Simulation summary

CCSD(T)//ωB97X-D3(BJ) run on dissociative electron ionisation of an isolated MoO2(NH2)2 molecule giving neutral MoO(NH2)2, O⁺ and 2 outgoing electrons (remark: not checked against measurements; a large triples correction; a ground state's spin is unsure) finished: thermochemical threshold at 0 K = 20.22 eV